Computed values

Si, zinc–zinc complex (Zn_Si–Zn_Si), charge -1, spin 1/2, about C2h symmetry, nucleus: Si with 4 Si at 2.33 to 2.36 Å, 2.33 Å from the atom with the most spin, mean of 4 alike / PBEsol on HSE06 geometries (remark: probably depends on the cell's size) / atomic spin population (Voronoi partitioning) 0.006 electrons
Ge, aluminum at an interstitial site (Al_i), charge state +1, free-carrier scattering neglected / HSE06 (partly with r2SCAN force constants) + T-matrix and Boltzmann transport (remark: the same calculation in r2SCAN missed its lab check on dopants that give free carriers; from a small supercell, whose images affect the defect strongly) / critical defect concentration for a 10% drop in κL at 300 K 1.6e+19 cm^-3 / critical defect concentration for a 50% drop in κL at 300 K 3.4e+20 cm^-3
product complex of the gas-phase protolysis Ti(N(CH3)2)4 + HCOOH → Ti(N(CH3)2)3(HCOO) + HN(CH3)2, 2S+1 = 1 / ωB97M-V//ωB97X-D3(BJ) (remark: not checked against measurements) / enthalpy at 298 K with respect to the infinitely separated reactants -136.2 kJ mol⁻¹
gaseous ReO2Br, name: bromodioxorhenium / binary-encounter-Bethe (BEB) theory on Hartree-Fock orbitals with an ωB97M-V threshold (remark: not checked against measurements; Hartree-Fock's electronic state may differ from DFT's) / total electron-impact ionization cross section at 70 eV 9.86 Å² / total electron-impact ionization cross section at 100 eV 9.84 Å² / total electron-impact ionization cross section at 200 eV 8.14 Å² / total electron-impact ionization cross section at 500 eV 4.96 Å² / total electron-impact ionization cross section at 1000 eV 3.05 Å²
amorphous InGaZnO4 with a low mass density of 5.24 g cm⁻³, In atom (bonded to 4 O; 2.18 Å from the defect) at an O vacancy (charge 0; the missing O was bonded to 1 In, 1 Ga and 1 Zn; nearest metals Ga at 1.4 Å, Zn at 1.8 Å, In at 2.2 Å, Zn at 3.0 Å and In at 3.5 Å) / LAK on r2SCAN geometries (remark: such values missed their lab check, which had only other elements; a learned potential made the glass) / QCC C_Q for In-115 277 MHz
fluorinated monoclinic HfO2(001), with 7.6 bridging F per nm², recoil ejection of HfF from the surface, kick along the outward normal to the group HfF as a whole with ligands that it shared with its neighbours, which has 4 Hf-O, 1 Hf-F and 1 F-Hf bonds to the surface and whose Hf lies 1.13 Å below the highest atom, 1.06 nm² cell at 0 K, one trajectory after a recoil of 14.26 eV / r2SCAN molecular dynamics (remark: may be off, as the trajectory didn't conserve energy well) / HfF restoring force (t = 184.87 fs) 2.12 eV/Å / HfF restoring force (t = 247.78 fs) -0.35 eV/Å
amorphous In-Ga-Zn oxide (In:Ga:Zn = 4:2:3), O atom (bonded to 1 Ga and 3 Zn; 2.64 Å from the defect) at an O vacancy holding one H (charge -1; as H on metal; the missing O was bonded to 1 In, 1 Ga and 2 Zn; nearest metals Zn at 1.6 Å, In at 2.0 Å, In at 2.2 Å, Zn at 2.3 Å and Ga at 3.0 Å) / LAK on r2SCAN geometries (remark: such values missed their lab check; a learned potential made the glass; it may ionize in a larger cell; metals trap two of the electrons, and in HSE06 such forms are almost never as stable as charge +1) / nuclear quadrupole coupling constant C_Q of ¹⁷O 3.66 MHz
an extra In atom in hydrogenated amorphous silicon, with 10% H, charge +2, Fermi level at mid-gap, mean over cells' lowest sites / DD-PBE0 on r2SCAN geometries (remark: not checked against measurements; a learned potential made the glass; charge or spin leaves the guest in some cells; the glass settled further in some cells) / solution energy relative to an isolated In atom -1.14 eV